HfO2 on InGaZn4O7 (both amorphous), O atom (bonded to 1 Ga at 1.83 Å and 2 Hf at 2.16 to 2.25 Å; 3.1 Å from the defect's centre; 0.8 Å into the amorphous HfO2 from the interface) at In on Hf's site (charge -1; 0.6 Å into the amorphous HfO2 from the interface) in a stack / HSE06 ΔSCF (remark: atoms' shifts narrowly missed their lab check; one small model of the interface) / ΔBE (O 1s, same atom, with defect minus without) -0.12 eV
aqueous-phase complexation reaction Zr(OH)4(H2O)2 + C4H4O4 ⇌ Zr(C4H2O4)(OH)2(H2O)2 + 2 H2O, ligand, in any protonation state: maleate / PBE0-D3(BJ)/SMD//B3LYP-D4 with no outer waters (remark: not checked against measurements, and ωB97M-V/SMD's mean absolute error on binding constants is 9.3 log units) / log10 equilibrium constant (25 °C) 9.5
β-gallia in #12, O vacancy complexed with Be incorporated on the Ga sublattice, Ga site: 4-fold O coordination, mean distance 1.84 Å, O site: 3-fold Ga coordination, mean distance 1.91 Å, net moment 1 μB (q = 0) and 0 μB (q = -1), metastable geometry for q = -1 / r2SCAN (remark: one charge is never the lowest (negative U); the host also self-traps holes; from an extrapolated curve; such barriers missed their lab check, and real ones can be far lower) / classical barrier for hole capture at charge state -1 (configuration-coordinate diagram) 0.26 eV / Marcus barrier for hole capture in charge state -1 0.30 eV
first transition state in the aqueous cleavage of the Ge-N bond of Ge(OH)3-NHGeH3 (a cluster model of germanium oxynitride) by water, 3 further explicit waters, in pure water, associative path; at this point: Ge-O forms and 2 H transfers / ωB97M-V/SMD//B3LYP-D4 / Ge-N Wiberg bond order (bond to the leaving group) 0.52 / charge of the central Ge in Knizia's intrinsic atomic orbital scheme 1.67 e / IAO charge q(N) of the leaving atom -0.86 e / Wiberg bond index (WBI) for the incipient Ge–O bond 0.28
amorphous Ga-Zn-O with Ga:Zn = 1:1, O atom (bonded to 2 Ga and 1 Zn; 2.89 Å from the defect) at interstitial H (charge -1; as a hydroxyl; nearest metals Zn at 2.5 Å, Zn at 2.6 Å, Zn at 3.0 Å, Ga at 3.0 Å and Zn at 3.2 Å) / r2SCAN (remark: not checked against measurements; a learned potential made the glass; metals trap two of the electrons; without the cell's charged background, about 0.2 eV higher per unit of positive charge; with the core hole its sign may differ) / initial-state ΔBE(O 1s) vs. the O mean in the defect-free film 0.09 eV / initial-state contribution to the O 1s binding energy shift, referenced to the same atom with no defect present -0.10 eV
bare (0001)-oriented cobalt surface, Cl atom (bonded to 3 Co of the surface) of the adsorbed product of the step WCl5 → WCl4* + Cl*, at a coverage of 1.19/nm² / r2SCAN+rVV10 (remark: the program warned about the relaxation's electronic state; the product may have lower forms) / minimum adsorbate–substrate bond length d(Cl–Co) 2.32 Å / length of the longest bond from chlorine to surface cobalt 2.36 Å / vertical distance above the highest heavy atom of the adsorbate-free surface 1.9 Å
HfSiO4 in I41/amd, Ti on Hf's site next to Y on Hf's site, charge 0, spin 1/2, about C1 symmetry, nucleus: Si with 4 O at 1.61 to 1.67 Å, 3.22 Å from the atom with the most spin / HSE06 (remark: the isotropic part lacks core polarization) / eigenvalue of A(²⁹Si) closest to zero 14.1 MHz / ²⁹Si A-tensor principal component of second-largest magnitude 16.1 MHz / ²⁹Si A-tensor eigenvalue of greatest magnitude 16.2 MHz
tausonite (strontium titanium oxide), Pt interstitial / HSE06 (remark: a lower state may be missing; spin-orbit coupling matters here, and is left out; less sure for a partly filled d or f shell; the host's gap is unsure; this method missed its lab check) / trap level E_t − E_v (3+/2+) 0.50 eV / trap depth E_c − E_t (3+/2+) 2.84 eV
copper in #225, (111) cleavage with S replacing Cu atoms at the fracture plane, 18.09 S atoms/nm² (1 per primitive in-plane cell), charge-neutral supercell, cleaved between atomic layers 2.06 Å apart / r2SCAN / cleavage stress σ at an opening of 0.25 Å (unrelaxed) 9.13 GPa / cleavage stress σ at an opening of 0.35 Å (unrelaxed) 9.64 GPa / cleavage stress σ at an opening of 0.45 Å (unrelaxed) 9.34 GPa / cleavage stress σ at an opening of 0.65 Å (unrelaxed) 7.94 GPa / cleavage stress σ at an opening of 0.9 Å (unrelaxed) 5.94 GPa / cleavage stress σ at an opening of 1.4 Å (unrelaxed) 3.31 GPa
amorphous In-Zn-O with In:Zn = 1:5, O atom (of a hydroxyl; neighbours Zn at 2.07 Å (which has 4 O), Zn at 2.10 Å (4 O), In at 2.20 Å (5 O); H at 0.982 Å; 0.98 Å from the defect) at interstitial H (charge -1; as a hydroxyl; nearest metals Zn at 2.3 Å, Zn at 2.3 Å, Zn at 2.6 Å, In at 2.6 Å and In at 2.6 Å) / LAK ΔSCF on r2SCAN geometries (remark: a learned potential made the glass; metals trap two of the electrons, and in HSE06 such forms are almost never as stable as charge +1; without the cell's charged background, about 0.2 eV higher per unit of positive charge) / O 1s core-level binding energy shift relative to the O average in the defect-free film 2.06 eV
vanadium mononitride in #187, La diffusing by the vacancy mechanism, V-site substitutional–vacancy pair, vacancy also on the V site / PBEsol on r2SCAN geometries (remark: not checked against measurements; a structure wasn't relaxed in its final electronic state; activation energies built on it missed their lab check) / migration energy in the (001) plane 3.76 eV / upper bound on the migration barrier for three-dimensional diffusion 4.02 eV / highest transition-state energy among the impurity hops, referenced to the ground-state impurity–vacancy complex 1.10 eV
interstitial H near the interface of amorphous Al2O3 on ZnO(11-20), on the a-Al2O3 side, 1.8 Å from interface 1, bonds: 1 O at charge +1, 1 Al at charge -1 / HSE06 (remark: one site in one model) / net spin polarization N↑ − N↓ in charge state -1 0.00 μB / shortest bond length of the H atom, to Al, charge state -1 1.801 Å / partial charge of the hydrogen atom from intrinsic atomic orbitals, charge state -1 -0.29 e